[HSE06@PBE] trigonal C2 Hf1 Si1 (P3m1, no. 156): calculated bandgap = 1.98 eV